formula; space group; system; method; remark; result
Ag4Cu3; R3m; neutral Cu interstitial, 28-atom cell, Ag-rich; GGA-PBEsol; doubtful: the reference from which the result counts may be unsound; defect formation energy 1.83 eV
ordered Ge0.3125Si0.6875; #156; -; MN15; -; "calculated widest gap near the Fermi level 2.170 eV; calculated gap between filled and empty levels 2.170 eV"
InTi2N; #160; (11-20)-oriented surface, 7.6-Å-thick slab; r2SCAN+SOC; -; work function 3.50 eV
ordered Hf0.4Zr0.2Ti0.4S2; #12; ultrathin sheet, number of layers: 2; rev-vdW-DF2; -; cleavage energy 0.36 J/m²
AlNiYb; #189; (10-10)-oriented surface, 22.8-Å-thick slab; GGA-PBEsol; doubtful; density of states within about 0.2 eV of the Fermi level 1.557 states/eV per atom
In2Ag3AuNi6; #156; neutral vacancy on the Ni sublattice (V_Ni) (next to 2 Ag, 1 Au, 3 In and 4 Ni), supercell size: 36 atoms; GGA-PBEsol; -; density of states within about 0.4 eV of the Fermi level 1.025 states/eV per atom
WRuO5; #51; -; GGA-PBEsol; doubtful: the average over energy may be far from the value at the Fermi level itself, and can even change the other way; density of states within about 0.4 eV of the Fermi level 0.199 states/eV per atom
tritin tetraoxide; #14; Hf replacing Sn (Hf_Sn) (6-fold site), sublattice concentration 1/12; r²SCAN; doubtful: it includes the strain energy of another functional's geometry; substitution energy -5.51 eV
Zn4Ni2Y; -; film, in (100) orientation,, around 10 Å in thickness, indices relative to the ordered structure's axes, outermost Zn exchanged for Hg; DFT-LDA; -; work function 4.69 eV
Co3YO6; #12; Mn replacing Co (Mn_Co) (site 1 of 2), sublattice concentration 1/9; r²SCAN; -; "lattice constant a 4.947 Å; lattice constant b 8.428 Å; lattice constant c 5.513 Å; mean distance from the doped site to its 6 nearest neighbours 1.984 Å; change in volume per atom 1.980 %"
Be2Zn3SSe4; Cm; -; WC; -; calculated smallest direct gap 1.994 eV
Chevrel-phase Mo6SrS8; -; P replacing S (P_S) (3-fold site), sublattice concentration 1/16; OFR2; -; density of states within about 0.4 eV of the Fermi level 0.502 states/eV per atom
BaOsF6; R-3m; Ca substituting for Ba, 1 in 4; r2SCAN+rVV10; -; substitution energy 1.30 eV
SnPbSeTe; C2; -; r2SCAN+rVV10+SOC; -; energy of formation -0.39 eV per atom
Ga2B3P5; Cm; -; DFT-LDA; -; median energy of the optical transitions 4.939 eV
Ba8Sb5Te; #82; neutral antisite Te on the Sb sublattice (Te_Sb) (site 1 of 2), 28-atom host supercell, chemical potentials taken from the elemental phases; r²SCAN; -; defect formation energy -2.12 eV